Simulation summary

Compound, Symmetry, Theory, Volume [Å³ per atom]
CdHgAs4, #22, r2SCAN+rVV10, 25